Calculated properties

1. CrCdSTe [P3m1, No. 156]: DFT (PBEsol) E_form -0.19 eV atom⁻¹
2. Co₄GeSi₃ [R3, No. 146], uniaxial [112̄0] strain of +2%, laterally clamped: r2SCAN meta-GGA elastic strain energy 4.927 meV atom⁻¹, longitudinal stress in uniaxial tension (+) or compression (−) 7.138 GPa